MACE-MPA-0 (machine-learned potential) predicts that the Ta-Mo-Ni compound Ta₂MoNi (P4/mmm) has a lowest q = 0 optical phonon frequency ν_opt (minus sign if imaginary) of 73.96 cm^-1. DFT-r2SCAN predicts that magnesium scandium zirconium nitride (MgSc₂ZrN₄) (I4̄2m) has a lowest q = 0 optical phonon frequency ν_opt (minus sign if imaginary) of 225.2 cm^-1, an orientationally averaged electronic relative permittivity ε_r,∞ of 5.926, a long-wavelength index of refraction (isotropic average) of 2.434 and a double refraction (n_e − n_o) of 0.053. DFT-r2SCAN gives NaBaSF (P4/nmm) ([001] axis strained uniaxially by +3.6%) a lowest q = 0 optical phonon frequency ν_opt (minus sign if imaginary) of 67.58 cm^-1, an orientationally averaged electronic relative permittivity ε_r,∞ of 3.429, a long-wavelength index of refraction (isotropic average) of 1.852 and a double refraction (n_e − n_o) of -0.062. PET-OMAD-S (machine-learned potential) gives Cd3Hg2STe4 (Imm2) a lowest q = 0 optical phonon frequency ν_opt (minus sign if imaginary) of 15.01 cm^-1, an orientation-averaged phonon thermal conductivity at room temperature of 0.788 W m⁻¹ K⁻¹ and a direction-averaged lattice contribution to the thermal conductivity at room temperature with every element isotopically pure of 0.792 W m⁻¹ K⁻¹. DFT-r2SCAN gives NaLuSb2O6 (R3) a lowest q = 0 optical phonon frequency ν_opt (minus sign if imaginary) of 96.37 cm^-1, an orientationally averaged electronic relative permittivity ε_r,∞ of 4.151 and a long-wavelength index of refraction (isotropic average) of 2.038. DFT-PBEsol predicts that yttrium rhodium nickel boride (YRh₂NiB) (P4/mmm) (uniaxially strained by +2% along [100], zero transverse strain) has a lowest q = 0 optical phonon frequency ν_opt (minus sign if imaginary) of 77.32 cm^-1. DFT-HSE06 gives the Ta-Ni compound TaNi₅ (P6̄2m) (in the VNi₅ lattice) a lowest q = 0 optical phonon frequency ν_opt (minus sign if imaginary) of 147.5 cm^-1. DFT-PBEsol gives Cu3AsS4 (P-43m) (+2% uniaxial strain along [110]) a lowest q = 0 optical phonon frequency ν_opt (minus sign if imaginary) of 79.46 cm^-1. PET-OMAD-S (machine-learned potential) predicts that ZrSi₄C₅ (I4̄) (in the TiSi₄C₅ lattice) has a lowest q = 0 optical phonon frequency ν_opt (minus sign if imaginary) of 219.5 cm^-1. SevenNet-l3i5 (machine-learned potential) predicts that calcium manganese phosphide (CaMn₂P₂) (P3̄m1) ([0001] axis strained uniaxially by +1.5%) has a lowest q = 0 optical phonon frequency ν_opt (minus sign if imaginary) of 136.5 cm^-1. DFT-r2SCAN gives the Ti-Mn-Ga compound TiMn₂Ga (Fm3̄m) (biaxially strained by +2.4% in the (001) plane, cell otherwise fixed) (remark: doubtful) a lowest q = 0 optical phonon frequency ν_opt (minus sign if imaginary) of 164.8 cm^-1. DFT-PBEsol predicts that magnesium cadmium mercury telluride (Mg₂CdHgTe₄) (P3m1) has a lowest q = 0 optical phonon frequency ν_opt (minus sign if imaginary) of 21.00 cm^-1. PET-OMat-S (machine-learned potential) predicts that zirconium tin oxide (Zr₆Sn₂O) (Fm3̄m) has a lowest q = 0 optical phonon frequency ν_opt (minus sign if imaginary) of 83.03 cm^-1. PET-OMat-S (machine-learned potential) predicts that mercury magnesium selenide (HgMg₃Se₄) (P4̄3m) has a lowest q = 0 optical phonon frequency ν_opt (minus sign if imaginary) of 39.24 cm^-1. DFT-PBEsol gives the V-Co compound V₂Co (I4/mcm) a lowest q = 0 optical phonon frequency ν_opt (minus sign if imaginary) of 163.4 cm^-1, a phonon-induced electrical resistivity parallel to the basal plane at room temperature of 71.52 μΩ-cm, a phonon resistivity ρ_ph parallel to c at room temperature of 66.80 μΩ-cm, a λ of 0.621 and an electron MFP at room temperature of 1.739 nm. DFT-r2SCAN predicts that cubic perovskite BaNbO3 (Pm-3m) has a lowest q = 0 optical phonon frequency ν_opt (minus sign if imaginary) of 136.0 cm^-1. MACE-MPA-0 (machine-learned potential) predicts that indium aluminum arsenide (In₄AlAs₅) (R3m) has a lowest q = 0 optical phonon frequency ν_opt (minus sign if imaginary) of 30.78 cm^-1. DFT-r2SCAN predicts that sodium lithium tin fluoride (NaLiSnF₆) (P312) has a lowest q = 0 optical phonon frequency ν_opt (minus sign if imaginary) of 111.0 cm^-1, an orientationally averaged electronic relative permittivity ε_r,∞ of 2.057, a long-wavelength index of refraction (isotropic average) of 1.434 and a double refraction (n_e − n_o) of 0.003. Stillinger-Weber (force field) gives Hg₅Se₃Te₂ (Imm2) a lowest q = 0 optical phonon frequency ν_opt (minus sign if imaginary) of 34.25 cm^-1. SevenNet-l3i5 (machine-learned potential) predicts that CdZn₄O₂Te₃ (R3m) has a lowest q = 0 optical phonon frequency ν_opt (minus sign if imaginary) of -113.9 cm^-1. PET-OMAD-S (machine-learned potential) gives beta-lead dioxide (biaxially strained by +2.4% in the (100) plane, cell otherwise fixed) a lowest q = 0 optical phonon frequency ν_opt (minus sign if imaginary) of 83.25 cm^-1. SevenNet-0 (machine-learned potential) gives magnesiocoulsonite (MgV₂O₄) ([001] axis strained uniaxially by -1.6%) (remark: not the ground state) a lowest q = 0 optical phonon frequency ν_opt (minus sign if imaginary) of 38.22 cm^-1. MACE-MPA-0 (machine-learned potential) gives Hf3TiIn (Imm2) (+1% uniaxial strain along [100]) a lowest q = 0 optical phonon frequency ν_opt (minus sign if imaginary) of 53.42 cm^-1. BEEF-vdW predicts that CdGaAsS (R3m) has a lowest q = 0 optical phonon frequency ν_opt (minus sign if imaginary) of 49.60 cm^-1.